First-principles data

Cu (Fm-3m), brittle cleavage along a (111) sheet of Re solutes occupying Cu lattice sites, Re areal density 4.52 nm⁻², i.e. 1 per 4 in-plane primitive cells, uncharged cell, interlayer spacing 2.06 Å at the cut by r²SCAN => rigid separation energy (rigidly separated, far apart) 3.437 J/m²
Al (Fm-3m), brittle cleavage on a (111) plane containing an interstitial hydrogen layer, 2 H per primitive in-plane unit cell (planar density 29.04 × 10¹⁴ cm⁻²), electrically neutral cell, fracture plane between layers originally 2.30 Å apart by r²SCAN (remark: the guests by themselves already part the crystal) => rigid separation energy (rigidly separated, far apart) 1.673 J/m²